Calculated properties

| crystal | system | theory | remark | electric quadrupole coupling constant C_Q of the O-17 nucleus [MHz] |
|---|---|---|---|---|
| InGaZnO4 with an amorphous structure | O atom (bonded to 2 In and 2 Zn; 2.61 Å from the defect) at an O vacancy holding one H (charge +1; as H on metal; the missing O was bonded to 1 In and 2 Ga; nearest metals Ga at 1.9 Å, Ga at 2.1 Å, In at 2.3 Å, Zn at 2.8 Å and Zn at 3.1 Å) | LAK on r2SCAN geometries | such values missed their lab check; a learned potential made the glass; includes a lasting rearrangement of the glass | -1.90 |